Computed values

Crystal & Space group & System & Method & Calculated band-gap energy [eV] \\
\hline
SnCdPb$_2$Se$_4$ & R3m, No. 160 & under uniaxial strain of +1.6% in the [0001] direction, other dimensions fixed & vdW-DF-cx & 0.44 \\
AlTl$_2$KF$_6$ & Fm$\bar{3}$m, No. 225 & - & WC & 4.39 \\